formula, space group, case, method, result
Ga2AlP3, I-4m2, +1.5% biaxial strain in the (001) plane, DFT-PBEsol, E_strain 3.608 meV/atom; direction-averaged in-plane stress σip (positive for tension) 1.946 GPa
InGaAl2N4, P-42m, +0.8% biaxial strain in the (110) plane, PET-OMat-S (machine-learned potential), E_strain 1.719 meV/atom; direction-averaged in-plane stress σip (positive for tension) 2.810 GPa
Bi2O2Se, I4/mmm, "+3% biaxial strain in the (100) plane, other dimensions held", DFT-r2SCAN, E_strain 18.70 meV/atom; direction-averaged in-plane stress σip (positive for tension) 5.006 GPa
Hg2Mg2Se3Te, P-4m2, "biaxial ε∥ = -1.6%, (100) plane", DFT (LDA), E_strain 3.127 meV/atom; direction-averaged in-plane stress σip (positive for tension) -1.115 GPa
Ga2S2Te, Cc, under uniaxial strain of -3% in the [100] direction, r2SCAN+SOC, E_strain 4.159 meV/atom; uniaxial stress (tension positive) -1.760 GPa
titanium dioxide-II, Pbcn, under uniaxial strain of +2.4% in the [010] direction, SevenNet-0 (machine-learned potential), E_strain 2.851 meV/atom; uniaxial stress (tension positive) 3.603 GPa
Zn6SeSTe4, I222, -0.8% biaxial strain in the (010) plane, DFT-PBEsol, E_strain 1.000 meV/atom; direction-averaged in-plane stress σip (positive for tension) -0.882 GPa
CdZn3Se2Te2, Pm, "biaxial ε∥ = -1.2%, (010) plane", SOGGA, E_strain 2.501 meV/atom; direction-averaged in-plane stress σip (positive for tension) -1.172 GPa
Ca2Ti2SnSiO10, C2, "biaxial ε∥ = +1.5%, (010) plane", PET-OMAD-S (machine-learned potential), E_strain 3.027 meV/atom; direction-averaged in-plane stress σip (positive for tension) 2.586 GPa
Sn2GeSe3, P3m1, "+1.6% equibiaxial strain in (11-20), other strain components zero", DFT-r2SCAN, E_strain 3.087 meV/atom; direction-averaged in-plane stress σip (positive for tension) 1.118 GPa
LiVTe2, P6_3/mmc, "+2% equibiaxial strain in (0001), other strain components zero", DFT-PBEsol, E_strain 6.891 meV/atom; direction-averaged in-plane stress σip (positive for tension) 2.642 GPa
Mg4SnSe2Te3, R3m, "biaxial ε∥ = -1%, (0001) plane", DFT-PBEsol, E_strain 1.483 meV/atom; direction-averaged in-plane stress σip (positive for tension) -0.975 GPa
tungsten trioxide, P-42_1m, "biaxial ε∥ = -1.5%, (001) plane", MACE-MPA-0 (machine-learned potential), E_strain 7.253 meV/atom; direction-averaged in-plane stress σip (positive for tension) -6.092 GPa
Zn2SSe, P-4m2, "+2.4% equibiaxial strain in (001), other strain components zero", Stillinger-Weber (force field), E_strain 12.54 meV/atom; direction-averaged in-plane stress σip (positive for tension) 3.761 GPa
Cs2LiAuF6, I4/mmm, strained +4.5% in shear between [110] and [001], r2SCAN+D3(BJ), E_strain 2.051 meV/atom; shear stress 0.858 GPa
CsK4CuO2Se, P4/mmm, "uniaxially strained by +1.5% along [001], zero transverse strain", DFT-PBEsol, E_strain 1.164 meV/atom; uniaxial stress (tension positive) 0.845 GPa
Ca2BiBr, R-3m, +2% uniaxial strain along [0001], SOGGA11, E_strain 0.726 meV/atom; uniaxial stress (tension positive) 0.535 GPa
Pd8TeS, P-4, "biaxial ε∥ = -2.4%, (001) plane", CHGNet 0.3.0 (machine-learned potential), E_strain 4.224 meV/atom; direction-averaged in-plane stress σip (positive for tension) -1.637 GPa
LaBiAl2O6, R3, "biaxial ε∥ = +1%, (0001) plane", MACE-MPA-0 (machine-learned potential), E_strain 2.744 meV/atom; direction-averaged in-plane stress σip (positive for tension) 3.808 GPa
SrRuP, P4/nmm, "biaxial ε∥ = -2.4%, (001) plane", SevenNet-0 (machine-learned potential), E_strain 16.62 meV/atom; direction-averaged in-plane stress σip (positive for tension) -4.464 GPa
CdHgSTe, R3m, "-3.6% biaxial strain in the (10-10) plane, other dimensions held", Stillinger-Weber (force field), E_strain 28.74 meV/atom; direction-averaged in-plane stress σip (positive for tension) -4.763 GPa
As2SSe2, R-3m, "+3% equibiaxial strain in (0001), other strain components zero", CHGNet 0.3.0+D3(BJ) (machine-learned potential), E_strain 8.125 meV/atom; direction-averaged in-plane stress σip (positive for tension) 1.950 GPa
InSbSe3, Cmc2_1, under uniaxial strain of -3% in the [100] direction, r2SCAN+D3(BJ), E_strain 6.037 meV/atom; uniaxial stress (tension positive) -2.457 GPa
PbSnSe2, P4/mmm, "biaxial ε∥ = +1.6%, (001) plane", DFT-r2SCAN, E_strain 6.005 meV/atom; direction-averaged in-plane stress σip (positive for tension) 2.017 GPa
InAl2B2N5, Imm2, under uniaxial strain of -1.5% in the [001] direction, SOGGA11, E_strain 2.164 meV/atom; uniaxial stress (tension positive) -4.889 GPa
strontium selenate, I4_1/a, "-2.25% equibiaxial strain in (001), other strain components zero", vdW-DF-cx, E_strain 8.957 meV/atom; direction-averaged in-plane stress σip (positive for tension) -4.806 GPa
GaAl2P2Sb, I-4m2, "biaxial ε∥ = +3%, (001) plane", DFT-r2SCAN, E_strain 14.64 meV/atom; direction-averaged in-plane stress σip (positive for tension) 3.276 GPa
Zn2SiGeSe6, R3, +1.5% uniaxial strain along [0001], optPBE-vdW, E_strain 0.361 meV/atom; uniaxial stress (tension positive) 0.361 GPa
InGaO3, Cmc2_1, under uniaxial strain of -1.5% in the [100] direction, rVV10, E_strain 1.649 meV/atom; uniaxial stress (tension positive) -2.750 GPa
In6WO12, R-3, "biaxial ε∥ = +3%, (0001) plane", DFT-PBEsol, E_strain 15.84 meV/atom; direction-averaged in-plane stress σip (positive for tension) 6.511 GPa
InGaS2, R3m, "uniaxially strained by +1% along [0001], zero transverse strain", r2SCAN+D3(BJ), E_strain 0.237 meV/atom; uniaxial stress (tension positive) 0.310 GPa
MgZn5S4Se2, P3m1, "biaxial ε∥ = -2%, (0001) plane", PBEsol+D3(BJ), E_strain 7.185 meV/atom; direction-averaged in-plane stress σip (positive for tension) -3.014 GPa